{"compound": "WSiC2", "space_group": "P3m1", "method": "LDA", "DOS near EF (about ±0.4 eV) [states/eV per atom]": 0.349}
{"compound": "C3Nb2Ta", "space_group": "#164", "method": "PW91", "DOS near EF (about ±0.4 eV) [states/eV per atom]": 0.348}
{"compound": "Ba2NbO6Ti", "space_group": "#123", "system": "La replacing Ba (LaBa), 12.5% La doping", "method": "PBEsol", "DOS near EF (about ±0.4 eV) [states/eV per atom]": 0.240}
{"compound": "AsPTa2", "space_group": "#44", "system": "neutral Ta vacancy (VTa) (next to 4 As and 2 P), supercell of 36 atoms", "method": "r2SCAN", "DOS near EF (about ±0.4 eV) [states/eV per atom]": 0.333}
{"compound": "Hf2N5Ti2V", "space_group": "#107", "method": "PBE", "DOS near EF (about ±0.4 eV) [states/eV per atom]": 0.484}
{"compound": "GePd2Pt2Si3", "space_group": "#6", "method": "WC", "remark": "doubtful: the average over energy may be far from the value at the Fermi level itself, and can even change the other way", "DOS near EF (about ±0.4 eV) [states/eV per atom]": 0.272}
{"compound": "HfSeTe", "system": "Nb replacing Hf (NbHf) in a sheet, 25% Nb doping", "method": "LDA", "DOS near EF (about ±0.4 eV) [states/eV per atom]": 0.370}
{"compound": "Ge-IV", "system": "neutral interstitial C (C_i), supercell of 32 atoms", "method": "PBEsol", "DOS near EF (about ±0.4 eV) [states/eV per atom]": 0.227}
{"compound": "BSi2Ti6", "space_group": "#189", "method": "r2SCAN", "DOS near EF (about ±0.4 eV) [states/eV per atom]": 0.624}
{"compound": "Ta3W4", "space_group": "#146", "system": "neutral W vacancy (VW) (site 2 of 2), supercell of 35 atoms", "method": "WC", "DOS near EF (about ±0.4 eV) [states/eV per atom]": 0.677}
{"compound": "Au4BiPb", "space_group": "#119", "system": "Sb replacing Bi (SbBi), -0.8% (001) epitaxial strain, dopant fraction 1/4", "method": "PBE", "DOS near EF (about ±0.4 eV) [states/eV per atom]": 0.335}
{"compound": "Al5Ni3", "space_group": "#123", "system": "Au replacing Ni (AuNi) (site 2 of 3), 16.7% Au doping", "method": "r2SCAN", "DOS near EF (about ±0.4 eV) [states/eV per atom]": 0.344}
{"compound": "rock salt NZr", "space_group": "#225", "method": "WC", "DOS near EF (about ±0.4 eV) [states/eV per atom]": 0.316}
{"compound": "theta-TaN", "space_group": "P-6m2", "system": "neutral N vacancy, 36-atom cell", "method": "r2SCAN", "DOS near EF (about ±0.4 eV) [states/eV per atom]": 0.212}
{"compound": "O9Re2W", "space_group": "#123", "method": "rSCAN", "DOS near EF (about ±0.4 eV) [states/eV per atom]": 0.153}
{"compound": "Li2CuS2", "space_group": "Pmm2", "system": "neutral S interstitial, 30-atom cell", "method": "PBE", "DOS near EF (about ±0.4 eV) [states/eV per atom]": 0.502}
{"compound": "GaN2Sc", "space_group": "#123", "method": "PBEsol", "DOS near EF (about ±0.4 eV) [states/eV per atom]": 0.033}
{"compound": "Hf3N4Zr", "space_group": "#221", "method": "LDA", "DOS near EF (about ±0.4 eV) [states/eV per atom]": 0.295}
{"compound": "CSi (11-20) surface", "space_group": "#194", "system": "t_film = 8.6 Å", "method": "r2SCAN", "remark": "doubtful", "DOS near EF (about ±0.4 eV) [states/eV per atom]": 0.116}
{"compound": "C2Ge3Si3", "space_group": "#156", "system": "neutral Si vacancy (VSi) (site 1 of 3), supercell of 32 atoms", "method": "PBE", "DOS near EF (about ±0.4 eV) [states/eV per atom]": 0.188}
{"compound": "MoS4V", "system": "two-dimensional crystal", "method": "PBE", "DOS near EF (about ±0.4 eV) [states/eV per atom]": 0.489}
{"compound": "HfS2Se2Ti", "space_group": "#6", "system": "neutral S vacancy (VS) (next to 2 Hf and 1 Ti), supercell of 24 atoms", "method": "r2SCAN+D3(BJ)", "remark": "doubtful", "DOS near EF (about ±0.4 eV) [states/eV per atom]": 0.367}
{"compound": "Li2Sn5", "space_group": "#127", "system": "Bi replacing Sn (BiSn) (site 2 of 2), 5% Bi doping", "method": "PBE", "remark": "doubtful", "DOS near EF (about ±0.4 eV) [states/eV per atom]": 0.395}
{"compound": "GeNi8Si6Ti", "space_group": "#146", "method": "AM05", "DOS near EF (about ±0.4 eV) [states/eV per atom]": 0.471, "mixing enthalpy with respect to R3 Ni4GeSi3 and R3 Ni4TiSi3 [meV per atom]": -20.21}
{"compound": "TiOHCl", "space_group": "Pmm2", "method": "PBEsol", "DOS near EF (about ±0.4 eV) [states/eV per atom]": 0.448, "spin polarization near the Fermi level [%]": -0.79, "max. atomic spin moment ms [μ_B]": 0.782}
{"compound": "GaMg14Mo", "space_group": "#38", "system": "neutral Mg vacancy (VMg) (site 4 of 7), supercell of 32 atoms", "method": "LDA", "DOS near EF (about ±0.4 eV) [states/eV per atom]": 0.510}
{"compound": "C3Ge3Si5Sn", "space_group": "#156", "method": "GFN1-xTB (tight binding)", "DOS near EF (about ±0.4 eV) [states/eV per atom]": 0.105}
{"compound": "FeTe2Zr6", "space_group": "#189", "method": "PBEsol", "DOS near EF (about ±0.4 eV) [states/eV per atom]": 0.855}
{"compound": "Co4NbTi", "space_group": "#216", "system": "Au replacing Co (AuCo), 1 of 16 replaced", "method": "LAK", "DOS near EF (about ±0.4 eV) [states/eV per atom]": 1.197}
{"compound": "HfN6Ti3Zr2", "space_group": "#8", "system": "S replacing N (SN) (next to 1 Hf, 3 Ti and 2 Zr), 16.7% S doping", "method": "r2SCAN+D3(BJ)-ATM", "DOS near EF (about ±0.4 eV) [states/eV per atom]": 0.398}
{"compound": "HfSi4TiZr2", "space_group": "#6", "system": "neutral Hf vacancy (VHf), supercell of 32 atoms", "method": "PBE", "DOS near EF (about ±0.4 eV) [states/eV per atom]": 0.425}
{"compound": "AlAsGa3N3", "space_group": "#156", "system": "neutral Ga vacancy (VGa) (next to 4 N), supercell of 32 atoms", "method": "LDA", "DOS near EF (about ±0.4 eV) [states/eV per atom]": 0.097}